Calculated properties

α-cristobalite silica, point defect C<sub>O</sub>, 3.12% C
functional: PBEsol
calculated highest occupied to lowest unoccupied eigenvalue gap: 2.052 eV

SbBO<sub>3</sub>, point defect Ti<sub>Sb</sub> in a sheet, 1 in 6
functional: LDA
calculated highest occupied to lowest unoccupied eigenvalue gap: 0.562 eV

MoSr<sub>3</sub>O<sub>6</sub> (P2<sub>1</sub>/c), point defect P<sub>O</sub> (site 3 of 3), 1 in 24
functional: r2SCAN
calculated highest occupied to lowest unoccupied eigenvalue gap: 0.212 eV

Hg<sub>3</sub>Cd<sub>4</sub>S<sub>6</sub>Se (R3m), point defect Vac<sub>S</sub>[0] (site 1 of 6), 42-atom cell
functional: TM
calculated highest occupied to lowest unoccupied eigenvalue gap: 0.149 eV

Sn<sub>2</sub>Si<sub>3</sub>C<sub>2</sub>Ge<sub>3</sub> (C2), point defect Sb<sub>Sn</sub>, 1 in 6
functional: r²SCAN+rVV10
calculated highest occupied to lowest unoccupied eigenvalue gap: 0.000 eV

Ga<sub>6</sub>TeSe<sub>5</sub> (P3m1), point defect Fe<sub>Ga</sub> (site 1 of 6), 1 in 18
functional: HSE06+D3(BJ)
calculated highest occupied to lowest unoccupied eigenvalue gap: 0.533 eV
total spin moment m<sub>s</sub> of the cell: 5 μ_B
maximum local spin moment: 3.743 μ_B

SnFeLa<sub>2</sub>O<sub>6</sub> (R-3)
functional: HSE06
remark: not the ground state
calculated highest occupied to lowest unoccupied eigenvalue gap: 2.993 eV
maximum local spin moment: 3.602 μ_B

Hg<sub>2</sub>Cd<sub>3</sub>S<sub>3</sub>Se<sub>2</sub> (C2)
functional: PBEsol
calculated highest occupied to lowest unoccupied eigenvalue gap: 0.142 eV

AlGa<sub>7</sub>As<sub>7</sub>Sb (R3m), point defect Sb<sub>As</sub>[0] (site 3 of 7), 48-atom cell
functional: LDA
calculated highest occupied to lowest unoccupied eigenvalue gap: 0.000 eV

SnPdSe<sub>4</sub> (C2/m)
functional: vdW-DF-cx
calculated highest occupied to lowest unoccupied eigenvalue gap: 0.000 eV

ordered Sn<sub>0.375</sub>Ge<sub>0.4375</sub>Si<sub>0.1875</sub> (Pm), point defect Ge<sub>Si</sub>[0] (site 2 of 3), 32-atom cell
functional: r²SCAN0
calculated highest occupied to lowest unoccupied eigenvalue gap: 0.000 eV

SnCs<sub>2</sub>Br<sub>2</sub>Cl<sub>4</sub> (I4/mmm), point defect Se<sub>Br</sub>, 1 in 8
functional: DD-r²SCANH
calculated highest occupied to lowest unoccupied eigenvalue gap: 3.487 eV
total spin moment m<sub>s</sub> of the cell: 1 μ_B
maximum local spin moment: 0.558 μ_B